With rev-vdW-DF2, we obtain for *SiHF₃ → *SiHF₂ + *F on CoSi₂(111) (Si-terminated) a fluorine-silicon distance in the activated complex (bond being broken) of 1.75 angstrom, a rigid-slab imaginary frequency at the first-order saddle point, given as a positive number of 139 1/cm, a net Bader charge of the adsorbate at the transition state of -0.35 e and a ZPE(TS) − ZPE(reactant state) of -0.04 eV.
With HSE06 on r²SCAN geometries, we obtain for an O atom (bonded to 3 Ga; 3.20 Å from the defect) at interstitial H (charge +1; as a hydroxyl; nearest metals Zn at 2.3 Å, Zn at 2.5 Å, In at 2.7 Å, Ga at 2.9 Å and Ga at 3.0 Å) in amorphous In-Ga-Zn-O (In:Ga:Zn = 2:2:1) (remark: such values missed their lab check; a learned potential made the glass; includes a lasting rearrangement of the glass) a ¹⁷O NMR quadrupolar coupling parameter C_Q of 5.24 MHz.
With LAK on r²SCAN geometries, we obtain for a Ga atom (bonded to 5 O; 3.22 Å from the defect) at an O vacancy holding one H (charge +1; as H on metal; the missing O was bonded to 3 Ga; nearest metals Ga at 1.7 Å, Ga at 2.0 Å, Ga at 2.7 Å, Zn at 3.2 Å and Zn at 3.2 Å) in amorphous ternary oxide containing gallium and zinc in a mole ratio of 1 to 1 (remark: such values missed their lab check; a learned potential made the glass) a quadrupole interaction constant C_Q of the ⁷¹Ga nucleus of -19.2 MHz.
With rev-vdW-DF2, we obtain for the band of the bend of OH bonded to Mo (one mode per cell) at the reacting site after the step O-MoCl4* + H2O + H2O → O-MoCl3(OH)* + HCl + H2O (earlier: MoCl5 binds at O-H and loses Cl as HCl) on low-cristobalite SiO₂(101) (single-silanol coverage: 4.9 nm⁻²) (cell area 1.6 nm²) (remark: such values missed their lab check in r2SCAN+rVV10; the product may have lower forms) a wave number (harmonic) of 818 1/cm.
Calculations on the initial uptake of MoCl5 after the inhibitor 1,2,4-triazole (100 Pa; a layer with a one-molecule gap in each cell wherever it stays) on bare W(110) versus amorphous Si₃N₄ with 4.3 NH₂ and 4.3 NH per nm² (10 Pa precursor partial pressure) with transition-state theory on rev-vdW-DF2//r²SCAN+rVV10 (no better than guessing on published processes) (remark: this method missed its lab check on sticking probabilities; first steps on ideal surfaces, not a film's selectivity; one patch of a glass that a learned potential made; the slab has a lower form; this approach missed its lab check on selectivity; uptake on Si3N4 may be too high; uptake on W(110) may be too high) yield a log10 uptake rate on W(110) minus log10 uptake rate on Si₃N₄ at 250 °C of 0.0, a log10 uptake rate on W(110) minus log10 uptake rate on Si₃N₄ at 400 °C of 0.5 and a log10 uptake rate on W(110) minus log10 uptake rate on Si₃N₄ at 550 °C of 5.5.
Calculations on the gas-phase ion-pair formation e⁻ + Ti(NH2)(NMe2) → Ti(NH2)⁺ + NMe2⁻ + e⁻ with PBE0-D3(BJ)//ωB97X-D3(BJ) (remark: not checked against measurements; a structure keeps a stray imaginary mode) yield an E_th (thermochemical, 0 K) of 9.34 eV.
Calculations on an In atom (bonded to 4 O; 3.33 Å from the defect) at an O vacancy (charge +2; the missing O was bonded to 3 In and 1 Zn; nearest metals In at 2.2 Å, In at 2.6 Å, Zn at 2.7 Å, In at 2.7 Å and In at 3.3 Å) in amorphous In-Ga-Zn-O (In:Ga:Zn = 2:1:1) with r2SCAN meta-GGA (remark: such values missed their lab check, which had only other elements; a learned potential made the glass; includes a lasting rearrangement of the glass) yield a QCC C_Q for In-115 of -245 MHz and an asymmetry η_Q of the quadrupole coupling tensor of 0.77.
With B2GP-PLYP-D3(BJ)//ωB97X-D3(BJ), we obtain for the gas-phase dissociative electron attachment e⁻ + WH2F4 → WHF4⁻ + H (remark: not checked against measurements) an E_th (thermochemical, 0 K) of -0.25 eV.
Calculations on the reaction Al(CH3CH(CH2)CH3)* + H* → Al* + CH3CH(CH3)CH3* on Al-terminated Al3Ti(110) with rev-vdW-DF2 (remark: this method missed its lab check) yield an energy barrier measured from the isolated adsorbed reactants of 1.73 eV.
Calculations on a Ga atom (bonded to 4 O at 1.78 to 1.97 Å) in reduced-density amorphous InGaZnO₄ (ρ = 4.75 g cm⁻³) (no defects, quench #1) with HSE06 on r²SCAN geometries (remark: such values missed their lab check; a learned potential made the glass) yield a quadrupole interaction constant C_Q of the ⁷¹Ga nucleus of 28.2 MHz.
Calculations on an N atom (bonded to 3 Si at 1.71 to 1.73 Å; 1.7 Å from the defect's centre; 6.2 Å into the amorphous Si3N4 from the interface) at a Si dangling bond (backed by three N) (charge -1; 5.4 Å into the amorphous Si3N4 from the interface) in a stack of SiO₂/Si₃N₄ stack (structure 2) with PBEsol ΔSCF on HSE06 geometries (remark: atoms' shifts narrowly missed their lab check; one small model of the interface; the defect has rebonded away from its first site) yield a final-state relaxation contribution to the N 1s BE shift vs. the same atom with no defect of -0.10 eV.
With ωB97M-V//ωB97X-D3(BJ), we obtain for the gas-phase dissociation HfEt(NMe2)3⁻ → Hf(NMe2)3 + C2H5⁻ (remark: not checked against measurements; the ion is at best metastable) a ΔE of dissociation at 0 K of 2.83 eV.
With rev-vdW-DF2 with HSE06 band edges, we obtain for La at the Hf position in ordered Hf₀.₅Zr₀.₅O₂ (P-1) (chemically ordered alloy, elemental reservoirs (Δμ_i = 0 for all species)) (remark: not checked against measurements) a defect formation energy E^f for a mid-gap Fermi level of 2.15 eV and an energetically most favorable charge state, Fermi level halfway between VBM and CBM of -1 e.
Calculations on one adsorbed Re atom at an A-type step (square, {100}-like step face) on Re(0001) with transition-state theory on RPBE with r²SCAN+rVV10's prefactor (remark: the same calculation in r2SCAN+rVV10 missed its lab check on barriers) yield a jump rate per path parallel to the step at its foot, 25 °C of 2.3e-06 s⁻¹, a jump rate per path parallel to the step at its foot, 100 °C of 0.0098 s⁻¹, a jump rate per path parallel to the step at its foot, 250 °C of 130 s⁻¹ and a jump rate per path parallel to the step at its foot, 400 °C of 26000 s⁻¹.
Calculations on Ge occupying the C lattice site at a (4,4)-type quadruple Shockley fault lying in the (0001) plane of SiC (P6₃mc) (4H, Zhdanov sequence towards the Si face, q = 0) with PBEsol on rescaled r²SCAN geometries (VASP) (remark: not checked against measurements) yield an E_seg (site nearest the SF plane vs. bulk k site, negative = bound) of -0.003 eV.
Calculations on dissociative electron capture by gaseous AuCl(NH₃) to form the AuCl⁻ anion and neutral NH₃ with B2GP-PLYP-D3(BJ)//ωB97X-D3(BJ) (remark: not checked against measurements) yield an E_th (thermochemical, 0 K) of -0.10 eV.
With r2SCAN meta-GGA, we obtain for Yb-substituted wurtzite GaN (8.33% cation-site substitution) (zero stress, one Ga₄₄Yb₄N₄₈ SQS supercell, coherent switching path through the planar layered-hexagonal structure) (remark: the same calculation in r2SCAN+rVV10 missed its lab check; real films switch at far lower fields) an intrinsic switching field from the maximum slope of the energy path, forward of 35.3 MV/cm and an intrinsic coercive field from max. dE/dP along the path, backward switching of 35.3 MV/cm.
With ωB97M-V//r²SCAN+rVV10, we obtain for the reaction GeCl2(g) → GeCl2* (addition to dangling bonds; the Ge atom bridges the two sites) at two neighbouring rebonded atoms at a step's foot (bare Si and bare Si) on otherwise H-covered Si(001)-(2×1) with SB steps (rebonded) (4.73 nm² surface cell) (remark: r2SCAN+rVV10 missed its lab check on barriers; no saddle was found; other bonds change too) an activation energy from the adsorbed state of 0.66 eV.
With rev-vdW-DF2, we obtain for hfac adsorbed on Ir(211) (hfac: hexafluoroacetylacetonate) (remark: this method missed its lab check) a formation energy relative to H₂O(g), CH₄(g), HF(g) and H₂(g) of 7.69 eV.
Calculations on vacancy-compensated Sc-doped HfO₂ (monoclinic, P21/c) with 6.25% Sc on cation sites and 1.56% vacancies on O sites (film constrained in plane to the (001) net of the polar phase, biaxially strained by -3%, own lowest-energy orientation, alloy modeled by one Hf₃₀Sc₂O₆₃ SQS) with HSE06 on r²SCAN+rVV10 geometries (remark: not checked against measurements) yield a computed energy band gap (counting any defect levels) of 5.24 eV.
With rev-vdW-DF2, we obtain for Al on Mo's site in free-standing monolayer 2H-MoSe2 (remark: not checked against measurements) a neutral formation energy relative to fcc Al and bcc Mo of 2.80 eV.
Calculations on an O atom (bonded to 1 In and 2 Ga; 3.15 Å from the defect) at an O vacancy holding one H (charge -1; as H on metal; the missing O was bonded to 2 In, 1 Ga and 1 Zn; nearest metals Ga at 1.8 Å, In at 1.9 Å, Zn at 2.6 Å, In at 3.0 Å and Ga at 3.6 Å) in amorphous In-Ga-Zn-O (In:Ga:Zn = 1:3:2) with r2SCAN meta-GGA (remark: such values missed their lab check; a learned potential made the glass; it may ionize in a larger cell; metals trap two of the electrons, and in HSE06 such forms are almost never as stable as charge +1) yield a ¹⁷O NMR quadrupolar coupling parameter C_Q of 3.90 MHz and an asymmetry η_Q of the quadrupole coupling tensor of 0.76.
Calculations on H₂O₂ on an otherwise clean Ti(0001) surface (coverage 0.84 per nm², reacted: split into 2 × OH (on Ti), 1 O-O bond opened) with rev-vdW-DF2 (remark: the program warned about an electronic state) yield a shortest adsorbate–surface O–Ti distance of 2.09 angstrom.
Calculations on the N_O defect in a-In-Zn-O (In/Zn = 1/3) (for E_F at the conduction band minimum and ½N₂ and ½O₂ reservoirs, at the oxygen site formerly bound to zinc at 1.92 and 2.15 Å and indium at 2.17 and 2.43 Å) with r2SCAN meta-GGA (remark: a learned potential made the glass; not checked against measurements, and a related check on crystals missed; one site in one model) yield a defect formation energy, q = +1 of 5.23 eV.
With RPBE, we obtain for an O vacancy near the interface of HfO₂/SiO₂ on Si(001) (2.1 Å into the amorphous SiO2 from interface 3, the second interface of SiO2 with HfO2, total charge 0, reaction: Si-Si + H2 → Si-H + H-Si) (remark: one path at one site in one model; not checked against measurements) an energy barrier from the initial state to the transition state of 1.65 eV, an activation energy for the reverse reaction, E_a,r of 3.05 eV and a reaction energy (negative = exothermic) of -1.39 eV.
With HSE06 hybrid DFT, we obtain for an N dangling bond (backed by three Ga) with added H near the interface of SiO2 on the polar faces of GaN (1.0 Å into the GaN from interface 2, the N face, (000-1), of GaN against SiO2) (remark: one site in one model; a lower structure may be missing; not checked against measurements) a binding energy with respect to atomic H (positive = exothermic binding), q = 0 → 0 of 4.91 eV, a binding energy with respect to free atomic hydrogen (positive if favorable) for a Fermi level at the GaN valence band edge of 4.91 eV, an E_b vs. free H atom (E_F = E_v + E_g/2 in GaN, > 0 if bound) of 4.91 eV and an E_b vs. free H atom (E_F = E_c of GaN, > 0 if bound) of 3.38 eV.
With ωB97X-D3(BJ), we obtain for gaseous PO(OH)2 (name: dihydroxooxophosphorus) a minimum P–O distance between central atom and ligand of 1.474 angstrom, a longest center-to-ligand P–O distance of 1.606 angstrom, a smallest O–P–O bond angle of 97 degrees and a largest oxygen–phosphorus–oxygen bond angle of 117 degrees.
With harmonic transition-state theory on optB88-vdW//rev-vdW-DF2, we obtain for the reaction SiH2I2* → SiH2I* + I* on Si-terminated PtSi(011) (axes b < a < c) precovered with 6.3 Cl per nm² (surface cell area 1.58 nm²) (remark: the same calculation in rev-vdW-DF2 missed its lab check on clean surfaces' barriers; the surface itself rearranges; the barrier may be too high, as the path starts above the reactants' lowest state; the layer rearranges into a higher form than its reference, and a lower one may exist) a log10 of the rate constant of the forward reaction in s⁻¹ at 200 °C of -6.1, a log10 of the rate constant of the forward reaction in s⁻¹ at 300 °C of -3.0, a log10 of the rate constant of the forward reaction in s⁻¹ at 400 °C of -0.9 and a log10 of the reverse rate constant in s⁻¹ at 300 °C, per site at unit coverages of 0.6.
With DLPNO-CCSD(T)/CBS//B3LYP-D4 plus ωB97M-V/SMD solvation with no outer waters and a literature proton hydration energy, we obtain for H⁺ release from aqueous [VO(C₆H₅O₂)(OH)(H₂O)₂]⁺ with elimination of H₂O to form dissolved [VO(C₆H₅O₂)(OH)₂] (ligand, in any protonation state: catecholate) (remark: the same calculation in ωB97M-V/SMD missed its lab check; the method's mean absolute error on like measurements is 4.4 log units) a −log₁₀ K_a (T = 25 °C) of -4.7.
Calculations on the silicon–barium neutral-atom pair in isolation (lowest-energy electronic solution found, vs. two non-interacting atoms) with scalar-relativistic ωB97M-V (remark: not checked against measurements) yield an interaction energy at a separation of 0.25 Å of 8179.4 eV, an interaction energy at a separation of 0.3 Å of 5448.4 eV, an interaction energy at a separation of 0.35 Å of 3718.8 eV, an interaction energy at a separation of 0.4 Å of 2601.2 eV, an interaction energy at a separation of 0.45 Å of 1883.8 eV and an interaction energy at a separation of 0.5 Å of 1409.8 eV.
Calculations on a 180°-twisted HfSe₂ bilayer with AbC AcB stacking (stacking order: bottom → top, anions: uppercase, doping: symmetric dual gate, carrier temperature: 300 K, geometry: fixed, step: top vacuum − bottom vacuum, each extrapolated to midway between the outermost atoms) with rev-vdW-DF2 with spin-orbit coupling (remark: the same calculation in r2SCAN+rVV10 missed its lab check) yield a potential step at a p-type carrier density of 3×10¹³ cm⁻² of 47.3 mV, a potential step at a p-type carrier density of 1×10¹³ cm⁻² of 56.6 mV, a potential step at a p-type carrier density of 0.3×10¹³ cm⁻² of 68.1 mV, a potential step at charge neutrality of 78.4 mV, an electrostatic potential step at n_e = 0.3×10¹³ cm⁻² of 60.3 mV and an electrostatic potential step at n_e = 1×10¹³ cm⁻² of 37.2 mV.
With DD-PBE0 on HSE06 geometries, we obtain for an O vacancy defect in zircon-type ZrSiO₄ (charge -1, spin 1/2, about Cs symmetry, nucleus: O with 1 Si at 1.61 Å and 2 Zr at 2.21 to 2.26 Å, 2.26 Å from the atom with the most spin) (remark: the sign means little, as η is near 1) a C_Q(¹⁷O) of 2.76 MHz.